{"formula": "antimonselite (Sb2Se3)", "case": "I_Se, Wyckoff position 4c, coordinated by 3 Sb at an average distance of 2.76 Å", "xc": "r²SCAN+rVV10 with HSE06 band edges", "remark": "a lower state may be missing; this method missed its lab check", "transition level above valence band (+1/-1) [eV]": 1.16, "transition level below conduction band (+1/-1) [eV]": 0.25}
{"formula": "InGaZnO4", "sg": "P2/m", "case": "Li_Zn-Si_Ga, cation-ordered cell, M = 1 μB at charge +1, M = 0 μB at charge 0", "xc": "HSE06", "transition level above valence band (+1/0) [eV]": 0.42, "transition level below conduction band (+1/0) [eV]": 2.60}
{"formula": "monoclinic HfO2", "case": "F_O-In_Hf, lowest-energy structure taken separately for each charge", "xc": "DD-r²SCAN", "remark": "not checked against measurements", "transition level above valence band (+1/0) [eV]": 0.83, "pressure coefficient of the transition level's height above the valence band (+1/0) [meV/GPa]": -1, "pressure coefficient of the transition level's depth below the conduction band (+1/0) [meV/GPa]": 9}
{"formula": "hafnon (HfSiO4)", "case": "Zn_Hf, net magnetization 0 μB (q = 0), 1 μB (q = -1), metastable geometry for q = -1", "xc": "HISS", "remark": "one charge is never the lowest (negative U); this method missed its lab check", "transition level above valence band (0/-1) [eV]": 2.01, "transition level below conduction band (0/-1) [eV]": 6.20}
{"formula": "YAl3N4", "sg": "Cm", "case": "Ru_i, ordered alloy", "xc": "G₀W₀@r²SCAN + r²SCAN relaxation energies", "remark": "a lower state may be missing; less sure for a partly filled d or f shell; the host's gap may be too narrow; the guest may have taken a host atom's site; not converged with the cell's size; not checked against measurements", "transition level above valence band (+2/+1) [eV]": 1.87}
{"formula": "ordered In0.25Al0.75As", "sg": "P-43m", "case": "bismuth incorporated on the aluminum sublattice, chemically ordered alloy", "xc": "r²SCAN with HSE06 band edges", "remark": "spin-orbit coupling matters here, and is left out", "transition level above valence band (+2/+1) [eV]": 0.37, "transition level below conduction band (+2/+1) [eV]": 1.78, "transition level above valence band (+1/0) [eV]": 0.92, "transition level below conduction band (+1/0) [eV]": 1.23}
{"formula": "tetragonal SrTiO3", "case": "Tc_Ti, net spin moment: 2 μB for charge +1, 3 μB for charge 0", "xc": "DD-r²SCAN", "remark": "depends on the cell's size; may include a distortion of the host itself", "transition level above valence band (+1/0) [eV]": 1.72, "transition level below conduction band (+1/0) [eV]": 2.03}
{"formula": "diamond cubic Si", "case": "Pt_Si-S_Si, net magnetization 1 μB (q = -1), 0 μB (q = -2), metastable geometry for q = -1", "xc": "HSE06", "remark": "it has rearranged away from the named sites; one charge is never the lowest (negative U)", "transition level above valence band (-1/-2) [eV]": 0.33, "transition level below conduction band (-1/-2) [eV]": 0.81}
{"formula": "Ge4SeS3", "sg": "P-1", "case": "F_Se, ordered alloy", "xc": "HSE06", "remark": "this method missed its lab check", "transition level above valence band (+1/-1) [eV]": 1.06, "transition level below conduction band (+1/-1) [eV]": 0.58}
{"formula": "adsorbed Ni atom on an isolated WS2 monolayer (2H polytype) with both in-plane lattice constants expanded by 2%", "xc": "rev-vdW-DF2", "remark": "such values missed their lab check", "transition level above valence band (+1/0) [eV]": -0.23, "transition level below conduction band (+1/0) [eV]": 1.68, "transition level relative to the vacuum level (+1/0) [eV]": -6.10}
{"formula": "anatase TiO2", "sg": "I41/amd", "case": "Sc_Ti, net spin moment: 0 μB for charge +1, 1 μB for charge 0", "xc": "HISS", "remark": "the same atoms are lower as another defect; the spin is unsure; may be a broken-symmetry spin state; the host itself traps this carrier about as well; this method missed its lab check", "transition level above valence band (+1/0) [eV]": 1.26, "transition level below conduction band (+1/0) [eV]": 3.20}
{"formula": "free-standing 1T-ZrSe2 monolayer with one Zr atom replaced by vanadium", "xc": "r²SCAN+rVV10", "remark": "depends on the cell's size; the carrier is lower when delocalised; such values missed their lab check", "transition level above valence band (+2/0) [eV]": -0.46, "transition level below conduction band (+2/0) [eV]": 1.30, "transition level relative to the vacuum level (+2/0) [eV]": -6.45}